Simulation summary

Task: estimate the WC result for orthorhombic YCuZn (Cmcm) (using the YPdZn cell parameters).
Answer: average DOS within approximately ±0.2 eV of the Fermi level 0.681 states/eV per atom

Task: estimate the hybrid DFT (HSE06) result for tetragonal LuAgO (P4/nmm).
Answer: average DOS within approximately ±0.2 eV of the Fermi level 0.143 states/eV per atom

Q: What does DFT (PBEsol) give for cubic BaSrFe₂O₆ (Fm3̄m)?
A: The average DOS within approximately ±0.2 eV of the Fermi level is 0.220 states/eV per atom, the degree of spin polarisation around E_F is -26.26 % and the maximum site-projected spin moment is 2.743 μB.

Task: estimate the r2SCAN+SOC result for orthorhombic LaYRu₂Co₂B₄ (C222) (-0.75% [100] uniaxial strain).
Answer: average DOS within approximately ±0.2 eV of the Fermi level 0.262 states/eV per atom, strain energy E_s 0.765 meV/atom and uniaxial stress (+ tensile, − compressive) -2.311 GPa

Q: What does LDA (VWN) give for tetragonal La₂PtAg (P4/mmm) (using the Y₂PtAg cell parameters)?
A: The average DOS within approximately ±0.2 eV of the Fermi level is 0.957 states/eV per atom and the mean carrier speed at the Fermi energy is 4.303 10⁵ m/s.

Q: What does DFT (r2SCAN) give for tetragonal BaAu₂Sn₂ (I4/mmm) (using the BaAu₂Ga₂ cell parameters)?
A: The average DOS within approximately ±0.2 eV of the Fermi level is 0.377 states/eV per atom.

Task: estimate the DFT (PBEsol) result for hexagonal ZrTa₂C (P6₃/mmc).
Answer: average DOS within approximately ±0.2 eV of the Fermi level 1.018 states/eV per atom

Q: What does hybrid DFT (HSE06) give for tetragonal TaMoCo₆ (P4/mmm)?
A: The average DOS within approximately ±0.2 eV of the Fermi level is 0.598 states/eV per atom.

Task: estimate the DFT (PBEsol) result for hexagonal Ti₆AuTe₂ (P6̄2m) (remark: doubtful: the average over energy may be far from the value at the Fermi level itself, and can even change the other way).
Answer: average DOS within approximately ±0.2 eV of the Fermi level 0.843 states/eV per atom

Q: What does r2SCAN+SOC give for orthorhombic Ti₅Au (Cmmm)?
A: The average DOS within approximately ±0.2 eV of the Fermi level is 1.344 states/eV per atom.

Task: estimate the WC result for Mg2ScSn (P4/mmm) (at 2 GPa).
Answer: average DOS within approximately ±0.2 eV of the Fermi level 0.375 states/eV per atom and mean carrier speed at the Fermi energy 6.351 10⁵ m/s

Task: estimate the DFT (PBEsol) result for tetragonal PtAg₃ (P4/mmm).
Answer: average DOS within approximately ±0.2 eV of the Fermi level 0.391 states/eV per atom, mean carrier speed at the Fermi energy 7.982 10⁵ m/s, G_VRH 43.46 GPa, Young's modulus (Voigt–Reuss–Hill average) 118.9 GPa, C11 233.6 GPa and C12 92.45 GPa